Computed values

crystal & symmetry & theory & remark & formation energy [eV per atom] \\
\hline
ordered Cd$_{0.75}$Zn$_{0.25}$S$_{0.25}$Te$_{0.75}$ & P3m1 & DFT-PBEsol & - & -0.41 \\
Ba1 Pb1 Se2 & R-3m & DFT-HSE06 & - & -1.43 \\
Pt3 S8 Sn1 & C2/m & PET-MAD-S 1.6+D3(BJ) (machine-learned potential) & - & -0.56 \\
F1 I3 Rb2 V1 & Immm & DFT-HSE06 & - & -1.82 \\
Mo1 P2 V1 & Imm2 & DFT-PBEsol & - & -0.85 \\
Pt2 S6 W1 & C2/m & DFT-r2SCAN & doubtful: it includes the strain energy of another functional's geometry & -0.39 \\
Pd2 Sc3 Zn3 & P-62m & DFT (LDA) & doubtful: it includes the strain energy of another functional's geometry & -0.57 \\
FeGa & P6/mmm & TM & - & -0.17 \\